First-principles data

Q: What does r²SCAN give for Zr$_4$Os$_7$Ge$_6$ (Im$\bar{3}$m)?
A: The mean atomic volume is 16 Å3/atom.

Q: What does r²SCAN give for In2VO4(AsO4) (Pmmn)?
A: The mean atomic volume is 13 Å3/atom.

Task: estimate the r²SCAN result for ScCo$_2$Si (Cmcm).
Answer: mean atomic volume 14 Å3/atom

Q: What does PBEsol give for Tl$_3$BaCdTa$_3$O$_{14}$ (R$\bar{3}$m)?
A: The mean atomic volume is 13 Å3/atom.

Q: What does HSEsol give for Al2Si34C35O (Amm2)?
A: The mean atomic volume is 10 Å3/atom.

Task: estimate the r²SCAN result for Sr$_{11}$P$_6$O$_2$ (P$\bar{4}$m2).
Answer: mean atomic volume 28 Å3/atom

Task: estimate the r²SCAN result for Pt$_2$ThO$_6$ (P$\bar{3}$1m).
Answer: mean atomic volume 13 Å3/atom

Task: estimate the PBEsol result for Ac$_{49}$Ru (R$\bar{3}$m).
Answer: mean atomic volume 41 Å3/atom